an O vacancy near the interface of amorphous Al2O3 on amorphous InGaZnO4, 1.4 Å into the amorphous Al2O3 from interface 2 / DFT-HSE06 (remark: one site in one model; shallow levels aren't counted; a nearby site is lower; a lower state of another sort isn't counted; a lower structure may be missing) / stable charge q between the valence and conduction band edges of a-InGaZnO4: 2 e
gas-phase dissociative electron attachment e⁻ + SiMeCl → SiMe⁻ + Cl / CCSD(T)//ωB97X-D3(BJ) (remark: not checked against measurements) / thermochemical threshold E_th(0 K): 3.66 eV
β-trisilicon tetranitride, Al_Si–O_i complex, charge +1, spin 1, about C1 symmetry, nucleus: Si with 4 N at 1.72 to 1.74 Å, 3.49 Å from the atom with the most spin / DFT-HSE06 (remark: the isotropic part lacks core polarization) / isotropic part of the ²⁹Si hyperfine tensor: 10.7 MHz / anisotropic ²⁹Si hyperfine constant b (A∥ = a + 2b): 0.20 MHz
the gas-phase dissociative electron attachment e⁻ + GaHF → GaF + H⁻ / r2SCAN-D4//ωB97X-D3(BJ) (remark: not checked against measurements) / thermochemical threshold E_th(0 K): 0.32 eV
monoclinic HfO2 (space group P21/c), Hg on Hf's site, net spin 1 μB at charge -3 and 0 μB at charge -4, in a metastable form at charge -4 / DFT-HSE06 (remark: one charge is never the lowest (negative U)) / E(-4/-3) - E_VBM: 5.00 eV / E_CBM - E(-4/-3): 0.72 eV
appearance of H⁺ from gaseous CF3CH2CHF2 under electron impact (co-products: CHF2CHCF3 + 2 e⁻), parent molecule: 1,1,1,3,3-pentafluoropropane / B2GP-PLYP-D3(BJ)//ωB97X-D3(BJ) (remark: this method's mean absolute error is over its lab check's limit) / thermochemical threshold E_th(0 K): 17.94 eV
fluorine incorporated in place of oxygen in an amorphous oxide of In, Ga and Zn in the atomic ratio 10:1:1, at an O site originally bonded to In at 2.09 Å, In at 2.15 Å, In at 2.26 Å, In at 2.42 Å, Fermi level at the conduction band minimum, against ½F2 and ½O2 / DFT-r2SCAN (remark: a learned potential made the glass; not checked against measurements; one site in one model) / defect formation energy E^f[X^q] for q = +1: -1.57 eV
dissociation of adsorbed BH2OC(CH3)(CHC(CH3)(O)) into adsorbed BHOC(CH3)(CHC(CH3)(O)) and an adsorbed H atom on the (111) surface of Ir / rev-vdW-DF2 (remark: not checked against measurements) / reaction energy with each species adsorbed separately: -0.06 eV